Calculated properties

compound & space group & case & functional & remark & result \\
\hline
GeSb$_2$Se$_2$Te$_2$ & - & 2D slab, +1% in-plane uniaxial strain perpendicular to the shortest lattice vector & LDA & - & E$_{strained}$ − E$_{unstrained}$ 0.575 meV/atom; uniaxial stress as force per unit width (positive for tension) 0.911 N/m \\
cubic perovskite SrNbO3 & Pm-3m & -1.2% biaxial strain in the (001) plane & SCAN & doubtful: it includes the strain energy of another functional's geometry & E$_{strained}$ − E$_{unstrained}$ -0.860 meV/atom \\
strontiofluorite (SrF$_2$) & - & -0.8% equibiaxial strain in (110) & PBE+D3(BJ) & - & E$_{strained}$ − E$_{unstrained}$ 0.829 meV/atom; ⟨σ$_∥$⟩ (tension positive) -1.024 GPa \\
tetragonal SrTiO$_3$ & - & +3% axial strain in the [001] direction & rigid-ion Morse (force field) & doubtful & E$_{strained}$ − E$_{unstrained}$ 5.217 meV/atom; tension-positive uniaxial stress 4.491 GPa \\
SnGe$_3$Se$_4$ & #6 & -1.5% axial strain in the [010] direction & rev-vdW-DF2 & - & E$_{strained}$ − E$_{unstrained}$ 0.923 meV/atom; tension-positive uniaxial stress -0.756 GPa \\
high quartz (SiO$_2$) & - & -1.5% equibiaxial strain in (0001) & PBEsol & - & E$_{strained}$ − E$_{unstrained}$ 2.801 meV/atom; ⟨σ$_∥$⟩ (tension positive) -2.097 GPa \\
InGaZnO$_4$ & #160 & -3% axial strain in the [0001] direction & r²SCAN & - & E$_{strained}$ − E$_{unstrained}$ 6.257 meV/atom; tension-positive uniaxial stress -5.599 GPa \\
paraelectric CsH$_2$PO$_4$ & - & applied [001]–[010] shear of +3.38% & PBEsol & - & E$_{strained}$ − E$_{unstrained}$ 0.459 meV/atom; shear stress τ 0.313 GPa \\
wurtzite AlP & #186 & +2% axial strain in the [1$\bar{1}$00] direction & PET-OMAD-S (machine-learned potential) & - & E$_{strained}$ − E$_{unstrained}$ 2.916 meV/atom; tension-positive uniaxial stress 2.279 GPa \\
zinc-blende InSb & - & uniaxial strain ∥ [111]: +1.6%, transverse dimensions constant & RPBE & - & E$_{strained}$ − E$_{unstrained}$ 1.823 meV/atom; tension-positive uniaxial stress 0.995 GPa \\
rutile TiO2 & P42/mnm & +1.5% uniaxial strain along [110] & Buckingham (force field) & - & E$_{strained}$ − E$_{unstrained}$ 3.088 meV/atom; tension-positive uniaxial stress 6.415 GPa \\
Li7NbO6 & R3 & +3% biaxial strain in the (10-10) plane, other dimensions held & PET-OMAD-S (machine-learned potential) & - & E$_{strained}$ − E$_{unstrained}$ 10.88 meV/atom; ⟨σ$_∥$⟩ (tension positive) 5.908 GPa \\
YSc2N3 & Immm & +0.5% uniaxial strain along [100] & r²SCAN & - & E$_{strained}$ − E$_{unstrained}$ 0.302 meV/atom; tension-positive uniaxial stress 1.785 GPa \\
TlAlSSe & #160 & +1.5% equibiaxial strain in (0001) & r²SCAN & - & E$_{strained}$ − E$_{unstrained}$ 3.653 meV/atom; ⟨σ$_∥$⟩ (tension positive) 1.776 GPa \\
BaMnSb$_2$ & #139 & +1.5% axial strain in the [110] direction & SevenNet-l3i5 (machine-learned potential) & - & E$_{strained}$ − E$_{unstrained}$ 0.931 meV/atom; tension-positive uniaxial stress 0.641 GPa \\
HfTiGe$_2$O$_8$ & #6 & +2.4% axial strain in the [010] direction & MACE-MPA-0 (machine-learned potential) & doubtful & E$_{strained}$ − E$_{unstrained}$ 3.798 meV/atom; tension-positive uniaxial stress 2.910 GPa \\
tetragonal BiOBr & - & +1.5% axial strain in the [100] direction & MACE-MPA-0+D3(BJ) (machine-learned potential) & - & E$_{strained}$ − E$_{unstrained}$ 1.278 meV/atom; tension-positive uniaxial stress 1.329 GPa \\
Ca2MgPbGe2 & P-4m2 & -1.2% biaxial strain in the (110) plane & MACE-MPA-0 (machine-learned potential) & - & E$_{strained}$ − E$_{unstrained}$ 2.064 meV/atom; ⟨σ$_∥$⟩ (tension positive) -1.002 GPa \\
Fe$_3$Co$_3$Si$_2$ & #160 & +1% biaxial strain parallel to (0001), zero out-of-plane strain & MACE-MPA-0 (machine-learned potential) & - & E$_{strained}$ − E$_{unstrained}$ 3.703 meV/atom; ⟨σ$_∥$⟩ (tension positive) 5.210 GPa \\
HfNbIr2O8 & C2/m & +2% uniaxial strain along [001] & SevenNet-0 (machine-learned potential) & - & E$_{strained}$ − E$_{unstrained}$ 1.015 meV/atom; tension-positive uniaxial stress 1.400 GPa \\
half-Heusler TiCoSb & - & -2.4% axial strain in the [110] direction & PET-MAD-S 1.6+D3(BJ) (machine-learned potential) & - & E$_{strained}$ − E$_{unstrained}$ 6.165 meV/atom; tension-positive uniaxial stress -5.042 GPa \\
Fe3Co2Ni & P4/mmm & +3.6% shear strain between [100] and [001] & EAM (force field) & - & E$_{strained}$ − E$_{unstrained}$ 5.566 meV/atom; shear stress τ 4.334 GPa \\
c-BN & - & +1.5% axial strain in the [111] direction & PBEsol & - & E$_{strained}$ − E$_{unstrained}$ 3.566 meV/atom; tension-positive uniaxial stress 14.14 GPa \\
Ruddlesden-Popper Ba$_2$SnO$_4$ & - & +3% equibiaxial strain in (110) & PBEsol & - & E$_{strained}$ − E$_{unstrained}$ 17.25 meV/atom; ⟨σ$_∥$⟩ (tension positive) 5.547 GPa \\
SnGeSi$_2$O$_8$ & #1 & -0.5% equibiaxial strain in (001) & PET-MAD-S 1.6 (machine-learned potential) & - & E$_{strained}$ − E$_{unstrained}$ 0.086 meV/atom; ⟨σ$_∥$⟩ (tension positive) -0.166 GPa \\
Ga$_4$SbAs$_3$ & #215 & -1.5% axial strain in the [110] direction & GFN1-xTB (tight binding) & - & E$_{strained}$ − E$_{unstrained}$ 1.308 meV/atom; tension-positive uniaxial stress -1.136 GPa \\
HfTiO$_4$ & #4 & uniaxial strain ∥ [001]: +3%, transverse dimensions constant & PET-OMat-S (machine-learned potential) & - & E$_{strained}$ − E$_{unstrained}$ 8.757 meV/atom; tension-positive uniaxial stress 8.116 GPa \\
CrNb$_2$CN$_2$ & #71 & +3.6% equibiaxial strain in (001) & PET-OMat-S (machine-learned potential) & - & E$_{strained}$ − E$_{unstrained}$ 36.91 meV/atom; ⟨σ$_∥$⟩ (tension positive) 14.82 GPa \\
Bi$_8$Te$_9$ & #166 & +2.25% equibiaxial strain in (0001) & PBE+D3(BJ) & - & E$_{strained}$ − E$_{unstrained}$ 6.389 meV/atom; ⟨σ$_∥$⟩ (tension positive) 1.326 GPa \\
10H-ZnS & - & +1.5% biaxial strain parallel to (0001), zero out-of-plane strain & Stillinger-Weber (force field) & - & E$_{strained}$ − E$_{unstrained}$ 4.395 meV/atom; ⟨σ$_∥$⟩ (tension positive) 2.269 GPa \\
Mg$_3$ZnO$_4$ & #166 & -2% equibiaxial strain in (0001) & rigid-ion Morse (force field) & - & E$_{strained}$ − E$_{unstrained}$ 8.824 meV/atom; ⟨σ$_∥$⟩ (tension positive) -7.774 GPa \\
AlCu & #166 & +0.8% equibiaxial strain in (10$\bar{1}$0) & EAM (force field) & - & E$_{strained}$ − E$_{unstrained}$ 1.076 meV/atom; ⟨σ$_∥$⟩ (tension positive) 1.633 GPa \\